First-principles data

formula; space group; functional; result
rhombohedral TiVO3; R3c, #161; r2SCAN+U; "titanium electric field gradient (V_zz) 0.37 ×10²¹ V/m²; quadrupole asymmetry parameter for titanium 0.00; size of the Ti NMR quadrupolar coupling C_Q 2.22 MHz; Ti NQR frequency ν_NQR (highest line) 0.475 MHz; vanadium electric field gradient (V_zz) 1.28 ×10²¹ V/m²; quadrupole asymmetry parameter for vanadium 0.00"
monoclinic SrMgSi2O6; C2/c, #15; r2SCAN shifted to the HSE06 gap; "absorption threshold for vertical transitions at α = 1 μm⁻¹ 6.82 eV; theoretical absorption threshold measured from the band-gap energy 0.59 eV; absorption threshold for vertical transitions at α = 10 μm⁻¹ 8.04 eV; α_dir(589 nm) 0.00 per μm; ideal solar cell efficiency η (thickness L = 0.5 μm, direct absorption) 0.0 %"
orthorhombic HfPt6Zn5; Cmmm, #65; r2SCAN meta-GGA; "elastic tensor component C44 88.5 GPa; elastic tensor component C55 76.4 GPa; elastic tensor component C66 111 GPa"
orthorhombic ordered Sr1.5Ca1.5Au2; Amm2, #38; r2SCAN meta-GGA; "5d orbital population per Au atom (occupied states) 9.9; occupied Au 5d band centre relative to E_F -4.73 eV"